1. incoming Si atom adsorbed on Rh(211) with 3.7 Si per nm² already on the surface, in-plane cell area 1.07 nm²: RPBE//rev-vdW-DF2 (remark: the same calculation in rev-vdW-DF2 missed its lab check on clean surfaces) E_form using SiH4 gas and H2 gas as references -1.51 eV, change in E_ads with respect to the pristine surface (positive = less strongly bound) 0.55 eV